Computed values

crystal  symmetry  system  functional  remark  surface energy [J/m²]
CrP2  C2/m  (100) surface, 10.6 Å film  r²SCAN  -  1.51
Sc2S  #129  (110) face, 10.2 Å thick layer  GGA-PBEsol  -  0.90
NbZr3HfN5  #107  (110) face, 6.8 Å thick layer  GGA-PBEsol  doubtful: the cells may differ in a second way, such as a distortion that only some of them made, so their differences needn't come from the stated change  1.60
InAgAuCa  #216  (110) face, 7.3 Å thick layer  optB88-vdW  doubtful: it includes the strain energy of another functional's geometry  0.80
SnNi6TeSe  #107  (100) face, 7.4 Å thick layer  r²SCAN  -  1.25
AcCsSSe  #160  (11-20) face, 4.5 Å thick layer  GGA-PBEsol  -  0.47
Sc2SbSe  #166  (10-10) face, 10.2 Å thick layer  HSE  doubtful: it includes the strain energy of another functional's geometry  1.10
PuSb  Fm-3m  (001) surface, 9.2 Å film  MACE-MPA-0 (machine-learned potential)  -  0.62
Rh9TaPu2  #164  (0001) face, 13.6 Å thick layer  LDA  -  2.18
IrMg2Ca  #63  (100) face, 10.6 Å thick layer  HSE  doubtful: it includes the strain energy of another functional's geometry  1.04
Na4RbI5  #12  (110) face, 8.8 Å thick layer  PET-OMAD-S (machine-learned potential)  -  0.21
InZn2Sr  #160  (11-20) face, 8.8 Å thick layer  r²SCAN  -  0.75
SnPtSe  #29  (100) face, 9.4 Å thick layer  GGA-PBEsol  -  1.02
Pt4La3Ge2  #12  (110) face, 8.0 Å thick layer  BLYP  doubtful: it includes the strain energy of another functional's geometry  0.92
ZrNbO4  I41md  (110) surface, 4.8 Å film  r²SCAN  -  1.17
CaNi2In2  I4/mmm  (100) surface, 4.3 Å film  r²SCAN  -  0.97
CaRuCuSi2  I-4m2  (100) surface, 9.9 Å film  r²SCAN  -  1.54
Zr2Co2Sn  Cmmm  (100) surface, 7.8 Å film  r²SCAN+rVV10  -  2.11
epsilon1-Cu3Ge  -  (100) face, 8.3 Å thick layer  r²SCAN  -  1.04
InHg2CsSe4  #23  (100) face, 13.7 Å thick layer  GGA-PBEsol  -  0.34
Ca4SrS5  #12  (100) face, 17.5 Å thick layer  PET-MAD-S 1.6 (machine-learned potential)  -  1.32
AlTi4  #74  (100) face, 4.4 Å thick layer  MACE-MPA-0 (machine-learned potential)  -  1.64
Y4PtZn2Al  R-3m  (11-20) surface, 12.4 Å film  r²SCAN+SOC  doubtful: it includes the strain energy of another functional's geometry  1.13
Cd4SSe3  #12  (010) face, 7.9 Å thick layer  PET-OMat-S (machine-learned potential)  -  0.40
NiPt6Co5  #71  (001) face, 11.3 Å thick layer  r²SCAN  doubtful: it includes the strain energy of another functional's geometry  2.12
ZnNiHf2N  #129  (100) face, 11.9 Å thick layer  HSE  doubtful: it includes the strain energy of another functional's geometry  1.60
SnNi2Sb  #187  (11-20) face, 5.9 Å thick layer  HSE  doubtful: it includes the strain energy of another functional's geometry  1.23
Sn6PdPt2  #164  (10-10) face, 15.7 Å thick layer  GGA-PBEsol  -  0.88
IrNiSn4  P4/mmm  (101) surface, 7.2 Å film  GGA-PBEsol  -  0.78
La3Ga3Ge  Imm2  (010) surface, 4.4 Å film  GGA-PBEsol  -  1.20
CrCoP2  #11  (001) face, 5.8 Å thick layer  HSE03  doubtful: it includes the strain energy of another functional's geometry  0.90
Pd2WNbSi2  #11  (010) face, 5.5 Å thick layer  vdW-DF-cx  doubtful: it includes the strain energy of another functional's geometry  2.67